DFT results

CeSi2 (110) surface (I4_1/amd), 10.0 Å slab / DFT (r2SCAN) (remark: doubtful: the average over energy may be far from the value at the Fermi level itself, and can even change the other way) / density of states within about 0.2 eV of the Fermi level 1.672 states/eV per atom
Zn2SnGeN4 (Pmn21) / DFT (r2SCAN) / lattice constant a 6.487 Å / lattice constant b 5.702 Å / lattice constant c 5.335 Å